Crystal; Symmetry; Case; Functional; Surface energy of the lowest termination of the easiest face at the B-rich limit [J/m²]; Work function of the lowest termination of the easiest face at the B-rich limit [eV]
Mo3B4; Immm, orthorhombic; rich: B; r2SCAN; 2.01; 4.76